At the HSE level, In on Ga's site next to interstitial O in beta-Ga2O3 (C2/m) shows a binding energy (positive if they attract) (Fermi level at mid-gap) of -0.10 eV, a binding energy (positive if they attract) (Fermi level at the conduction band's bottom) of 0.34 eV and a binding energy (positive if they attract) (between neutral defects) of -0.10 eV.

At the PBE0 level, Zr substituting for Hf paired with F substituting for O in baddeleyite-type hafnium dioxide shows a binding energy (positive if they attract) (F_O(+1) + Zr_Hf(0) → F_O–Zr_Hf(+1)) of 0.02 eV, a binding energy (positive if they attract) (F_O(0) + Zr_Hf(0) → F_O–Zr_Hf(0)) of 0.36 eV and a binding energy (positive if they attract) (F_O(0) + Zr_Hf(-1) → F_O–Zr_Hf(-1)) of 0.32 eV.

According to PBE0, Ge substituting for Al paired with C substituting for N in aluminium nitride (AlN) has a binding energy (positive if they attract) (C_N(0) + Ge_Al(+1) → C_N–Ge_Al(+1)) of 0.65 eV, a binding energy (positive if they attract) (C_N(-1) + Ge_Al(+1) → C_N–Ge_Al(0)) of 1.44 eV and a binding energy (positive if they attract) (C_N(-1) + Ge_Al(-1) → C_N–Ge_Al(-2)) of 0.16 eV.

At the HSE level, a C vacancy paired with a Si-on-C antisite in 4H-carborundum (remark: Si_C–v_C(-2) can rearrange into a lower defect; Si_C–v_C can rearrange into a lower defect) shows a binding energy (positive if they attract) (Si_C(0) + v_C(-2) → Si_C–v_C(-2)) of 1.17 eV.

According to r²SCAN, H in an interstitial position paired with Sr substituting for Zr in monoclinic zirconium oxide (P2₁/c, monoclinic) (remark: the host may rearrange around Sr_Zr–H_i(+1); the host may rearrange around Sr_Zr(0)) has a binding energy (positive if they attract) (Sr_Zr(0) + H_i(+1) → Sr_Zr–H_i(+1)) of 0.33 eV.

According to HSE, H in an interstitial position paired with F substituting for O in theta-aluminium oxide has a binding energy (positive if they attract) (F_O(+1) + H_i(+1) → F_O–H_i(+2)) of -0.47 eV, a binding energy (positive if they attract) (F_O(+1) + H_i(-1) → F_O–H_i(0)) of 0.95 eV and a binding energy (positive if they attract) (F_O(-1) + H_i(-1) → F_O–H_i(-2)) of 0.03 eV.

At the r²SCAN level, S substituting for N paired with B substituting for Ga in gallium mononitride (GaN) shows a binding energy (positive if they attract) (B_Ga(0) + S_N(+1) → B_Ga–S_N(+1)) of 0.77 eV.

At the HSE level, H in an interstitial position paired with As substituting for Si in alpha-quartz silicon(IV) oxide (P3₂21, trigonal) shows a binding energy (positive if they attract) (Fermi level at mid-gap) of 2.28 eV, a binding energy (positive if they attract) (Fermi level at the conduction band's bottom) of -0.42 eV and a binding energy (positive if they attract) (between neutral defects) of 4.51 eV.

According to HSE, an O vacancy paired with Al substituting for Hf in hafnium zirconate (HfZrO₄) (Pc, monoclinic) (chemically ordered alloy) (remark: the host may rearrange around Al_Hf(+1)) has a binding energy (positive if they attract) (Fermi level at the host's own trapped hole's level) of 0.56 eV.

At the HSE level, a substitutional P impurity paired with a substitutional Ge impurity in elemental silicon (Si) shows a binding energy (positive if they attract) (Ge_Si(0) + P_Si(+1) → Ge_Si–P_Si(+1)) of 0.00 eV.

According to HSE, a Ga vacancy paired with In substituting for Ga in gallium monoarsenide (GaAs) (remark: In_Ga–v_Ga can rearrange into a lower defect; v_Ga can rearrange into a lower defect) has a binding energy (positive if they attract) (In_Ga(0) + v_Ga(0) → In_Ga–v_Ga(0)) of 0.07 eV, a binding energy (positive if they attract) (In_Ga(0) + v_Ga(-1) → In_Ga–v_Ga(-1)) of 0.11 eV, a binding energy (positive if they attract) (In_Ga(0) + v_Ga(-2) → In_Ga–v_Ga(-2)) of 0.13 eV and a binding energy (positive if they attract) (In_Ga(0) + v_Ga(-3) → In_Ga–v_Ga(-3)) of 0.08 eV.

According to PBE0, H in an interstitial position paired with Si substituting for Ge in rutile germanium oxide has a binding energy (positive if they attract) (Si_Ge(0) + H_i(+1) → Si_Ge–H_i(+1)) of 0.14 eV.